* Co10AgPd3 [Pm, no. 6]: DFT (PBE) mean Pd–neighbor distance (12 nearest neighbors) 2.656 Å, mean Ag–neighbor distance (12 nearest neighbors) 2.684 Å
* PdPt2Ni12 [C2/m, no. 12]: DFT (PBE) mean Pd–neighbor distance (12 nearest neighbors) 2.638 Å, mean Pt–neighbor distance (12 nearest neighbors) 2.634 Å